Calculated properties

Within HSE06, a substitutional Mn impurity in C in Fd-3m, #227 (charge 0, spin 1/2, about D2d symmetry, nucleus: Mn with 12 C at 1.76 to 2.57 Å, part of the defect and with the most spin) (remark: transition-metal guests' couplings missed their lab check; the orbital term is left out, and may be large) is found to have an isotropic hyperfine constant a of ⁵⁵Mn of -26.4 MHz and an A<sub>aniso</sub>(⁵⁵Mn) (A∥ = A<sub>iso</sub> + 2A_aniso) of 134 MHz.

The complex formed by Ga-site Mg and Ga-site Mn in wurtzite GaN in P6<sub>3</sub>mc, #186 (charge -1, spin 2, about Cs symmetry, nucleus: Mn with 4 N at 1.89 to 2.02 Å, part of the defect and with the most spin) was studied in r2SCAN on HSE06 geometries (remark: transition-metal guests' couplings missed their lab check; the orbital term is left out, and may be large), where its isotropic hyperfine constant a of ⁵⁵Mn equals -72.8 MHz and its A<sub>aniso</sub>(⁵⁵Mn) (A∥ = A<sub>iso</sub> + 2A_aniso) equals -20.4 MHz.